## O/Ir(1 ML)/Ru/Os(0001)
r²SCAN (free layers: 3, k points: 12, layers: 7) results
O adsorption energy (θ = 1/2 → 1 ML): -0.31 eV